First-principles data

formula, symmetry, case, functional, remark, result
cuprite (Cu2O), -, argon in an interstitial position, r2SCAN, -, "shortest Ar–Cu bond length, q = 0 2.48 Å"
β-Ga2O3, "C2/m, monoclinic", "oxygen monovacancy next to a tin dopant on a gallium site, defect charge +1, 3-fold O site (O–Ga 1.84–1.94 Å) and 4-fold Ga site (Ga–O 1.84–1.87 Å)", r2SCAN, such values missed their lab check, "mean initial-state O 1s binding energy shift of 2 atoms at 3.3 Å from the defect centre, relative to the pristine crystal 0.51 eV; mean initial-state O 1s binding energy shift of 2 atoms at 4.5 Å from the defect centre, relative to the pristine crystal 0.51 eV"
gaseous tmeda, -, name: tetramethylethylenediamine, ωB97M-V//ωB97X-D3(BJ), -, ionisation energy (vertical) 8.14 eV; adiabatic ionisation energy 7.19 eV
CH2C(O)O on Ru(0001), -, -, RPBE//rev-vdW-DF2, the same calculation in rev-vdW-DF2 missed its lab check, "energy of formation from CH4(g), H2O(g) and H2(g) 2.99 eV"
dissociation step H2(a) → 2 H(a) over Mo(110) with an adlayer of 2.3 C6H6 per nm², -, 1.75 nm² of surface per periodic cell, rev-vdW-DF2, this method missed its lab check on clean surfaces' barriers, reaction barrier measured from the adsorbed reactant 0.04 eV; E_TS − E(separately adsorbed products) 0.98 eV; transition-state energy relative to the gas-phase reactant -0.39 eV
the gas-phase dissociative ionization e⁻ + SnH3Ph → SnH2Ph⁺ + H + 2 e⁻, -, -, ωB97M-V//ωB97X-D3(BJ), not checked against measurements, thermodynamic energy threshold E_thr at 0 K 9.92 eV
monoclinic (P21/c) Hf0.5Zr0.5O2 with Si on 6.25% of the cation sites, -, "clamped to the polar phase's (001) plane at +1% biaxial strain, in its own lowest orientation, one quasi-random Hf15Zr15Si2O64 cell", r2SCAN, not checked against measurements, "tr(ε^S)/3 (static, relative) 18.3; static out-of-plane κ at fixed strain, long and twofold axes in the film plane 20.8; tr(ε_∞)/3 4.60; lowest principal static dielectric constant at constant strain 15.6; intermediate principal static κ at fixed strain 18.3; highest principal static k value at fixed strain 21.0"
the gas-phase dissociative ionization e⁻ + VS → V + S⁺ + 2 e⁻, -, -, ωB97M-V//ωB97X-D3(BJ), not checked against measurements; a ground state's spin is unsure, thermodynamic energy threshold E_thr at 0 K 14.49 eV
ordered Hf0.5Zr0.5O2, "Pc, monoclinic", "oxygen monovacancy next to a nitrogen dopant on an oxygen site, ordered alloy, lowest-energy configuration for each charge state", DD-r²SCAN, its two charges lie on unlike sites or axes; not checked against measurements, (0/+) CTL above the VBM 4.35 eV; rate of change with pressure of E_T − E_V for the (+1/0) level -7 meV/GPa; rate of change with pressure of E_C − E_T for the (+1/0) level 21 meV/GPa
the reaction CN* → C* + N* on Hf/N-terminated HfN(100), -, -, r²SCAN+rVV10//rev-vdW-DF2, not checked against measurements; the program warned about an electronic state, ΔE_r (each adsorbed species calculated separately) 2.21 eV
tungsten silicide (WSi2), "I4/mmm, tetragonal", Pt_i diffusion, PBEsol on r²SCAN geometries, not checked against measurements, "in-plane migration barrier, (001) plane 3.63 eV; upper bound on the barrier to 3D long-range migration, E_m 4.01 eV"
dissociative electron attachment to gas-phase PtBr2(CO) yielding Br⁻ and PtBr(CO), -, -, PBE0-D3(BJ)//ωB97X-D3(BJ), not checked against measurements, thermodynamic energy threshold E_thr at 0 K -1.05 eV
the aqueous cleavage of the Ti-O bond of Ti(OH)2F-OTi(OH)3 (a cluster model of TiO2) by HF, -, "3 further explicit waters, etchant at 1 mol/L, a path on which the metal first binds the new group", ωB97M-V/C-PCM//B3LYP-D4, "this method missed its lab check; includes the metal's uptake of water; the metal may hold too few waters; forms with a further bridge, which can be much lower, were left out", "G_rel of the product complex (25 °C, reference: infinitely separated reactants) -8.2 kJ mol⁻¹"
rutile-phase TiO2, -, "C2/c phase, (111) film, biaxial strain of +1%", HSE06 on r²SCAN+rVV10 geometries, not checked against measurements; its symmetry isn't settled, theoretical band-gap energy 3.41 eV
rutile SnO2, P42/mnm, "Mg on Sn's site, charge -2, no free-carrier scattering, 1e20 defects/cm³", HSE06 (partly with r²SCAN force constants) + T-matrix and Boltzmann transport, the same calculation in r2SCAN missed its lab check on dopants that give free carriers; the defect's scattering is probably a little low, phonon thermal conductivity normal to the c-axis at 300 K 33.5 W/mK; κ_ph(300 K) along c 47.2 W/mK
"H-covered Ge(001)-2×1, strained by +1.5% in its plane", -, "reaction H* + H* → H2(g) (recombinative desorption; both atoms leave one Ge atom) with both atoms from the first of two neighbouring top atoms that aren't dimerised (GeH-H and GeH-H), 2.64 nm² cell", HSE06-D3(BJ)//r²SCAN+rVV10, not checked against measurements; includes a rearrangement after desorption, energy cost of desorbing the gaseous product from the surface -0.02 eV
amorphous Al2O3 on amorphous InGaZnO4, -, "O atom (bonded to 1 C at 1.40 Å, 1 Ga at 2.02 Å and 1 Al at 2.03 Å; bonded to the added C; 0.2 Å into the amorphous InGaZnO4 from the interface) at C on O's site with added H (charge +4; spin moment 1 μB; 0.4 Å into the amorphous InGaZnO4 from the interface) in a stack", HSE06, one small model of the interface; includes a wider rearrangement of the stack; atoms move off their sites; a lower structure may be missing, net charge on O from ground-state IAO population analysis -0.56 e
gaseous C6HF5, -, name: pentafluorobenzene, ωB97X-D3(BJ), -, carbon–fluorine bond length 1.336 Å; shortest distance between two bonded carbon atoms 1.383 Å; longest C–C bond 1.388 Å; carbon–hydrogen bond length 1.082 Å
sublimation 1/2 Ti2(OiPr)4Cl4(s) → TiC6Cl2H14O2(g), -, "P21/c phase, molecular solid, 2 formula units in each primitive cell", rev-vdW-DF2, this method missed its lab check on differences between like compounds; this functional's sublimation energies depend on the pseudopotentials, electronic energy change on sublimation (no vibrational terms) 109.3 kJ mol⁻¹; ΔH_sub(298 K) 104.1 kJ mol⁻¹
A-La2O3, -, "hydrogen dopant on an oxygen site, site 1a, local environment La: 6, O: 6, mean bond length at the site 2.94 Å", DD-RSH-CAM, -, "shortest H–La bond length, q = +1 2.83 Å; H off-site displacement, q = +1 0.00 Å; shortest H–La bond length, q = 0 2.81 Å; H off-site displacement, q = 0 0.00 Å"
a free-standing (101) film of 8 cation layers cut from polar orthorhombic (Pca21) HfO2, -, "polar axis c, with 1 × (OH⁻ added on the positive face and H⁺ added on the negative face) per 36 Å² cell", r²SCAN+rVV10, not checked against measurements; sensitive to the arrangement of H; the k-mesh can miss a band edge, bulk-referenced electron affinity (positive polarization face) 1.45 eV; bulk-based EA of the negatively polarized surface 1.25 eV
the gas-phase reaction HfCpCl3 + SiH3OH → Hf(OSiH3)CpCl2 + HCl, -, "second reactant: a molecular model of a lone silanol, in its smallest model; surface modeled: silica", r²SCAN-D4//ωB97X-D3(BJ), not checked against measurements, heat of reaction ΔH at 298 K -0.7 kJ mol⁻¹
trigonal YOF, -, tungsten dopant on an yttrium site, HSE06, "spin-orbit coupling matters here, and is left out; less sure for a partly filled d or f shell; the host's gap may be too narrow", (2+/3+) CTL above the VBM 2.81 eV; (2+/3+) CTL below the CBM 3.82 eV; (+/2+) CTL above the VBM 3.50 eV; (+/2+) CTL below the CBM 3.13 eV; (-/+) CTL above the VBM 5.07 eV; (-/+) CTL below the CBM 1.56 eV
"restructured pre-fluorinated wurtzite ZnO(10-10) carrying F, following adsorption of 3.0 HF nm⁻²", -, simulation cell with a 1.34 nm² cross-section parallel to the surface, r²SCAN+rVV10, "a rebuilt layer, which a real surface needn't reach", number of severed backbonds in the slab cell 19
V_O near the Si4O5N2/Si(001) interface, -, "1.9 Å into the amorphous Si4O5N2 from interface 1, total charge 0, reaction: Si-Si + H2 → Si-H + H-Si", HISS + transition-state theory with a kT/h prefactor, one path at one site in one model; not checked against measurements, log10(k_f/s⁻¹) with zero-point energy correction at 125 °C -12.0; log10(k_f/s⁻¹) with zero-point energy correction at 400 °C -1.6; log10 of the ZPE-corrected reverse rate constant in s⁻¹ at 125 °C -15.5; log10 of the ZPE-corrected reverse rate constant in s⁻¹ at 400 °C -3.7
the gas-phase dissociative electron attachment e⁻ + TaEtCl3 → TaCl3⁻ + C2H5, -, -, B2GP-PLYP-D3(BJ)//ωB97X-D3(BJ), not checked against measurements; a ground state's spin is unsure, thermodynamic energy threshold E_thr at 0 K 1.51 eV
Si (Fd-3m) with Te on 1.85% of the Si sites (9.2×10²⁰ cm⁻³), -, "periodic array of neutral dopants, at the undoped r2SCAN lattice, no spin-orbit coupling", HSE06 on r²SCAN geometries, not checked against measurements, number of free electrons per dopant atom 2; theoretical E_g (undoped host) 1.149 eV
amorphous InGaZnO4, -, "O atom (bonded to 1 In, 1 Ga and 1 Zn; 2.95 Å from the defect) at interstitial H (charge +1; as a hydroxyl; nearest metals Zn at 2.3 Å, Zn at 2.4 Å, Zn at 2.5 Å, In at 2.5 Å and In at 2.7 Å)", HSE06 on r²SCAN geometries, such values missed their lab check; a learned potential made the glass, C_Q(¹⁷O) 4.56 MHz
Al(CH3)3F on W(110), -, -, rev-vdW-DF2, "a pose with a barely broken bond is lower; some starts fell apart, so it may be short-lived", net Bader charge of the adsorbate -0.66 e; change in work function due to adsorption of one adsorbate per 1.14 nm² -0.31 eV; ω_max of the adsorbate (harmonic) 3002 cm⁻¹
aqueous cleavage of the Hf-O bond of Hf(OH)3-OTi(OH)3 (a cluster model of doped or mixed HfO2) by water, -, "pure-water hydrolysis, 3 explicit water molecules added", r²SCAN-D4/SMD//B3LYP-D4, "this method missed its lab check; the change with temperature is unreliable; the metal has fewer neighbors than in many solids, so may react far more easily than its film; the metal may hold too few waters; ωB97M-V's barriers on metals are below measured ones; forms with a further bridge, which can be much lower, were left out", log10(k_Eyring/s⁻¹) per bond at 80 °C in pure water 2.6; log10(k_Eyring/s⁻¹) per bond at 160 °C in pure water 4.3
gaseous PdCl2, -, name: palladium dichloride, B2GP-PLYP-D3(BJ)//ωB97X-D3(BJ), "the singlet is spin-contaminated, so the true gap is probably about twice this", singlet–triplet electronic energy gap (E_S − E_T) 0.14 eV
elementary step cyclo[CCH(O)CH2CH2CCHCH2CH2]* → cyclo[CCH(O)CH2CH2CCHCH2CH]* + H* on the Rh(111) surface, -, -, rev-vdW-DF2, this method missed its lab check, reaction barrier measured from the adsorbed reactant 0.27 eV